First-principles data

optB86b-vdW gives tetragonal PtPdLiGa [P4mm] a calculated bandgap of 0.00 eV. hybrid DFT (HSE06) gives LaInSeTe [R3m] a calculated bandgap of 1.28 eV. v2-sregTM gives ScAg2O4 [I41/a] (+1.5% uniaxial strain along [001], other dimensions held) a calculated bandgap of 0.00 eV. LAK predicts that Nb3B4 [Immm] (+3% shear strain between [010] and [100]) has a calculated bandgap of 0.00 eV. Measurements on unstrained Nb3B4 (Immm) find a band gap of 0 eV (metallic, no gap). WC gives orthorhombic NiAl3 (nickel trialuminide) [Pmmm] a calculated bandgap of 0.00 eV. As measured, NiAl3 (Pnma) has a band gap of 0 eV (metallic, no gap). mBEEF predicts that trigonal VMo2Si3C6 [P3m1] (+3% uniaxial strain along [1-100], other dimensions held) has a calculated bandgap of 0.00 eV. HSE12s gives orthorhombic Sn5STe4 [Imm2] (at 2 GPa) a calculated bandgap of 0.00 eV. DSH predicts that rhombohedral Sc6WO12 [R-3] has a calculated bandgap of 5.48 eV. LAK predicts that TiTa4Cr5 [P4/mmm] has a calculated bandgap of 0.00 eV. DFT (PBEsol) gives rhombohedral Hf5Ga2B3 [R-3m] a calculated bandgap of 0.00 eV. DFT (PBEsol) predicts that cubic AgMnF3 [Pm-3m] (on the lattice of AgZnF3) has a calculated bandgap of 0.00 eV. hybrid DFT (HSE06) gives K2TiBr4I2 [C2/m] a calculated bandgap of 2.44 eV. DFT (PBEsol) gives monoclinic SrPb5Te6 [C2/m] (-1.5% biaxial strain in the (001) plane) a calculated bandgap of 0.95 eV. B3LYP gives tetragonal tungsten(VI) oxide [P4/ncc] (+1.2% uniaxial strain along [100]) a calculated bandgap of 2.08 eV. Experiment gives unstrained WO3 (phase not stated) a band gap of 2.8 eV (indirect, approximate). hybrid DFT (HSE06) gives orthorhombic Cd4MgHgBe2Te8 [Imm2] (+2.4% shear strain between [001] and [010]) a calculated bandgap of 1.68 eV. HSE06+D3 predicts that triclinic C6H12Se2 [P-1] has a calculated bandgap of 2.76 eV.